formula & system & method & remark & solute segregation energy with respect to the most stable solute site in bulk Mo (negative for attraction) [eV] \\
\hline
interstitial oxygen in the asymmetric Σ75 52.2° grain boundary (3 $\bar{4}$ 0)/(2 $\bar{1}$1 10) of body-centred cubic molybdenum & site ranked 135 of 142 from the most stable by a learned potential, 0.67 solute atoms per nm² & r2SCAN meta-GGA & not checked against measurements & -0.05 \\